Simulation summary

## wurtzite gallium nitride, Mn–Be defect pair (Mn$_{\mathrm{Ga}}$–Be$_{\mathrm{i}}$), charge +2, spin 2, about Cs symmetry, nucleus: Ga with 4 N at 1.94 to 1.95 Å, 3.18 Å from the atom with the most spin, mean of 2 alike
DD-PBE0 on HSE06 geometries results
remark: the isotropic part lacks core polarization
isotropic ⁶⁹Ga hyperfine coupling a: 14.9 MHz
axial ⁶⁹Ga hyperfine coupling b (A∥ = a + 2b): 1.07 MHz

## β-gallium oxide [#12], Ca–Li defect pair (Ca$_{\mathrm{Ga}}$–Li$_{\mathrm{Ga}}$), charge 0, spin 1/2, on the Ga site with 4 O at a mean 1.84 Å and the Ga site with 6 O at a mean 2.00 Å, about C1 symmetry, nucleus: Ga with 4 O at 1.79 to 2.00 Å, 2.77 Å from the atom with the most spin
r2SCAN on HSE06 geometries results
remark: the isotropic part lacks core polarization; in a test radical the isotropic part was over 25% off the all-electron value
isotropic ⁶⁹Ga hyperfine coupling a: -35.2 MHz
axial ⁶⁹Ga hyperfine coupling b (A∥ = a + 2b): 1.45 MHz

## ZB gallium arsenide, O–Se defect pair (O$_{\mathrm{As}}$–Se$_{\mathrm{As}}$), charge +1, spin 1/2, about Cs symmetry, nucleus: Ga with 4 As at 2.44 to 2.46 Å, 4.09 Å from the atom with the most spin, mean of 2 alike
r2SCAN on HSE06 geometries results
remark: this charge is never the stable one; the isotropic part lacks core polarization; in a test radical the isotropic part was over 25% off the all-electron value
isotropic ⁶⁹Ga hyperfine coupling a: 89.1 MHz
axial ⁶⁹Ga hyperfine coupling b (A∥ = a + 2b): 6.77 MHz